Calculated properties

Calculations on the cadmium hafnium nitride CdHfN2 (P3m1, trigonal) with LDA yield a mean electron mass of 0.24 electron masses.
With PET-OMAD-S+D3(BJ) (machine-learned potential), we obtain for the yttrium indium copper oxide YInCu2O4 (P-6m2, hexagonal) (2 + 2 superlattice) a shear modulus (Hill average) of 27.75 GPa, a Young's modulus (Hill average) of 77.71 GPa, a Poisson's ratio (Hill average) of 0.400, a longitudinal speed of sound in a polycrystal of 5.358 km/s, a transverse speed of sound in a polycrystal of 2.185 km/s and an elastic Debye temperature of 304.8 K.
Calculations on Sr2CuAl intermetallic (R3m, rhombohedral) with PET-OMat-S (machine-learned potential) yield a shear modulus (Hill average) of 10.29 GPa, a Young's modulus (Hill average) of 27.23 GPa, an elastic constant C11 of 47.35 GPa, an elastic constant C12 of 25.40 GPa, an elastic constant C13 of 14.88 GPa and an elastic constant C33 of 33.54 GPa.
Calculations on TiCuAl2 intermetallic (P4/mmm, tetragonal) (on the lattice of ScCuAl2) with LDA yield a density of states within about 0.2 eV of the Fermi level of 0.508 states/eV per atom and a mean Fermi velocity of 4.347 10⁵ m/s.
Calculations on MgRuIn intermetallic (Pmmm, orthorhombic) with r2SCAN yield a density of 6.527 g/cm³, a mean distance to the nearest neighbour of 2.706 Å, a lattice constant a of 3.024 Å, a lattice constant b of 4.477 Å, a lattice constant c of 4.514 Å and a mean distance from the In site to its 4 nearest neighbours of 2.701 Å.
With r2SCAN, we obtain for boron nitride (BN) (Fmm2, orthorhombic) a computed band gap of 3.91 eV. Experiment gives BN (phase not stated) a band gap of 5.9 eV (298 K).
With PBEsol, we obtain for SrSn2Br5Cl (Cm, monoclinic) (remark: doubtful) a hole mass (harmonic mean over directions) of 1.694 m_e.
Calculations on RhSn2 intermetallic (Fm-3m, cubic) (+1% biaxial strain in the (001) plane) with HISS yield a lowest optical phonon at the zone centre (negative if imaginary) of 138.1 cm⁻¹.
Calculations on Sc4Cu3Ag (Im-3m) with PBEsol yield a density of states within about 0.4 eV of the Fermi level of 0.881 states/eV per atom, a shear modulus (Hill average) of 39.69 GPa, a Young's modulus (Hill average) of 104.7 GPa, a highest zone-centre vibration of the computed cell of 245.4 cm⁻¹, an energy of mixing from ScAg and ScCu in the Pm-3m structure of 19.98 meV/atom and a Poisson's ratio (Hill average) of 0.318.
With Stillinger-Weber (force field), we obtain for Cd3Zn4Se7 (R3m) (remark: without LO-TO splitting) a top optical phonon of 323 cm⁻¹.
With PET-OMat-S (machine-learned potential), we obtain for Cu3PtNi2 intermetallic (P3m1, trigonal) (remark: without LO-TO splitting) a top optical phonon of 276 cm⁻¹.
Calculations on the strontium iridium germanide SrIrGe3 (I4mm, tetragonal) with r2SCAN yield a density of states within about 0.2 eV of the Fermi level of 0.332 states/eV per atom.
Calculations on the strontium aluminum telluride SrAl2Te4 (P4/nbm, tetragonal) (-2% biaxial strain in the (110) plane) with LDA yield a computed band gap of 1.07 eV.
With r2SCAN+D3(BJ), we obtain for PbCdBr2I2 (C2/m, monoclinic) (remark: doubtful) a mean electron mass of 0.38 electron masses.
Calculations on AcAg2BS4 (I222) with vdW-DF2 yield a volume of 22.1 Å³ per atom.
With r2SCAN+D3(BJ)-ATM, we obtain for Ag3Pt4Zn intermetallic (I4/mmm, tetragonal) a density of states within about 0.2 eV of the Fermi level of 0.410 states/eV per atom.
Calculations on the calcium manganese fluoride CaMnF6 (R-3, rhombohedral) (+1.5% biaxial strain in the (0001) plane) with PBEsol yield a computed band gap of 2.42 eV.
With N12, we obtain for Ca2AuZn2 intermetallic (Immm, orthorhombic) a density of states within about 0.2 eV of the Fermi level of 0.571 states/eV per atom.
Calculations on LaNiAuGa intermetallic (R3m, rhombohedral) with SevenNet-0 (machine-learned potential) yield a volume of 20.6 Å³ per atom.
Calculations on HfIrPdIn intermetallic (F-43m, cubic) with rSCAN yield a density of states within about 0.2 eV of the Fermi level of 0.549 states/eV per atom and a mean Fermi velocity of 5.087 10⁵ m/s.
With DD-RSH-CAM, we obtain for defect chalcopyrite CdAl2Te4 (I-4) a computed band gap of 2.70 eV.
With CAM-B3LYP, we obtain for the magnesium mercury telluride MgHg2Te3 (Cmc21, orthorhombic) a lowest optical phonon at the zone centre (negative if imaginary) of 26.41 cm⁻¹.
Calculations on the lanthanum thallium selenide LaTlSe2 (R-3m, rhombohedral) (on the lattice of SmTlSe2) with HSE06 yield a computed band gap of 1.88 eV.
With r2SCAN, we obtain for the titanium oxide Ti3O (R-3c, rhombohedral) (remark: without LO-TO splitting) a top optical phonon of 538 cm⁻¹.
Calculations on LHO (La2Hf2O7) (C2/m, monoclinic) with PBEsol yield a mean electron mass of 0.52 electron masses.
Calculations on H2InI3Br2 (P1) with PBEsol+D3(BJ) (remark: doubtful) yield a hole mass (harmonic mean over directions) of 0.764 m_e.
Calculations on the zinc bismuth iodide Zn3BiI3 (Pm, monoclinic) with r2SCAN yield a volume of 35.6 Å³ per atom.
Calculations on ZrSi (Fm-3m) with r2SCAN yield a density of states within about 0.2 eV of the Fermi level of 0.222 states/eV per atom, a mean Fermi velocity of 4.641 10⁵ m/s, a shear modulus (Hill average) of 49.99 GPa, a Young's modulus (Hill average) of 131.2 GPa, an energy relative to the Cmcm structure of 229.5 meV/atom and a Poisson's ratio (Hill average) of 0.312.
Calculations on Al6N2P3As (P3m1) with PBEsol (remark: without LO-TO splitting) yield a top optical phonon of 702 cm⁻¹.
With r2SCAN, we obtain for antiperovskite Mg3NBi (at 10 GPa) a lattice constant a of 4.245 Å, a density of 6.424 g/cm³, a mean distance to the nearest neighbour of 2.298 Å, a shortest distance from Bi to its first shell of neighbours of 3.002 Å, a longest distance from Bi to its first shell of neighbours of 3.002 Å and a change in volume of -9.438 %.
With HISS, we obtain for Cs2KInBr4 (P2/m) a computed smallest direct gap of 4.197 eV.
With PBEsol, we obtain for chalcopyrite AGS (-3% biaxial strain in the (001) plane) (remark: doubtful) a static permittivity of 10.3. Measurements on unstrained AgGaS2 (chalcopyrite, I-42d) find a static permittivity of 8.37.